Calculated properties

The reaction Si-H* + Mo(C6H6)2 → Si-Mo(C6H6)(C6H6·H)* on H-capped silicon (100)-(2×1) surface, one H on each atom of the dimers (1.18 nm² cell) was studied in r²SCAN+rVV10 (remark: this method missed its lab check on barriers; a lower path may exist), where its transition-state energy relative to the adsorbed state equals 2.17 eV.

The reaction O-H* + Ru(acac)3 → O-Ru(acac)2* + Hacac (Ru(acac)3 = tris(acetylacetonato)ruthenium) at a full inhibitor layer of bis(dimethylamino)dimethylsilane (bound by SiMe2(NMe2)2 + H* → SiC4H12N* + C2H7N; 0.7 per nm²) on methylated amorphous SiO2 with 2.8 Si-CH3/nm² and 1.4 OH/nm² (model of SiOCH) (1.45 nm² cell) was studied in optB88-vdW//r²SCAN+rVV10 (remark: not checked against measurements; crowded by its periodic images; one patch of a glass that a learned potential made; the slab may have a lower form), where its transition-state energy relative to the adsorbed state equals 2.49 eV.